B3N3H2 [Pmmn] by HSE06 → calculated direct band gap 5.61 eV